Formula & Space group & Case & Functional & Remark & Result \\
\hline
Ba₃NiO₉Ru₂ & P3̄m1 & Ir substitutional on Ru (Ir_Ru), 1/4 substitution & r2SCAN meta-GGA & not the ground state; doubtful & mean density of states in a window of roughly ±0.4 eV centred on EF 0.216 states/eV per atom; spin polarization near the Fermi level 20.71 %; total magnetization of the cell 10.91 μ_B; largest atomic spin magnetic moment 1.975 μ_B \\
Al₃La₃RhSn₂ & P31m & Sb substitutional on Sn (Sb_Sn), 1/6 substitution & HISS & - & mean density of states in a window of roughly ±0.4 eV centred on EF 0.337 states/eV per atom \\
AlCoSi & P2₁/m & Cu substitutional on Co (Cu_Co), 1/12 substitution & HSE06 hybrid DFT & - & mean density of states in a window of roughly ±0.4 eV centred on EF 0.322 states/eV per atom \\
CuTaZn₂ & P4mm & - & HSE12 & - & mean density of states in a window of roughly ±0.4 eV centred on EF 0.294 states/eV per atom \\
Mo₃NbS₄Se₄ & Cm & - & r2SCAN+D3(BJ) & - & mean density of states in a window of roughly ±0.4 eV centred on EF 0.295 states/eV per atom \\
Co₂Fe₆NiPt & P4mm & Al substitutional on Fe (Al_Fe) (next to 8 Fe), Al doping level: 16.7% & HSE06 hybrid DFT & - & mean density of states in a window of roughly ±0.4 eV centred on EF 0.310 states/eV per atom; spin polarization near the Fermi level -34.82 %; total magnetization of the cell 21.07 μ_B; largest atomic spin magnetic moment 3.561 μ_B \\
AlCNZr₃ & P3̄m1 & Hf substitutional on Zr (Hf_Zr) (next to 3 C), 1/18 substitution & r2SCAN meta-GGA & - & mean density of states in a window of roughly ±0.4 eV centred on EF 0.361 states/eV per atom \\
HfSe₈TaZr₂ & C2/m & Cl substitutional on Se (Cl_Se) (site 4 of 4), 1/16 substitution & HSE06+D3(BJ) & - & mean density of states in a window of roughly ±0.4 eV centred on EF 0.315 states/eV per atom \\
AlCV₂ MAX phase & P6₃/mmc & - & DFT-LDA & - & mean density of states in a window of roughly ±0.4 eV centred on EF 0.550 states/eV per atom \\
PS₃Sc₈Te₃ & R3̄m & neutral interstitial N (Nᵢ), 30-atom simulation cell & DFT (PBEsol) & - & mean density of states in a window of roughly ±0.4 eV centred on EF 0.530 states/eV per atom \\
CrMo₂ & P3̄m1 & - & DFT (PBEsol) & - & mean density of states in a window of roughly ±0.4 eV centred on EF 0.780 states/eV per atom \\
Pd₇V₅ & C2/m & - & DFT (PBEsol) & - & mean density of states in a window of roughly ±0.4 eV centred on EF 0.989 states/eV per atom \\
Ge₄Mo₂Si₂Ti & C2 & - & r2SCAN-L & - & mean density of states in a window of roughly ±0.4 eV centred on EF 0.389 states/eV per atom \\
delta-WN & P-6m2 & F substituting for N, 25% F & vdW-DF-cx & - & mean density of states in a window of roughly ±0.4 eV centred on EF 0.446 states/eV per atom \\
AlCr₆P & Pm3̄ & - & r2SCAN meta-GGA & - & mean density of states in a window of roughly ±0.4 eV centred on EF 0.652 states/eV per atom \\
Nb₅S₂ & I4/mmm & neutral vacancy on the Nb sublattice (V_Nb) (4-fold site), 35-atom simulation cell & HISS & - & mean density of states in a window of roughly ±0.4 eV centred on EF 0.474 states/eV per atom \\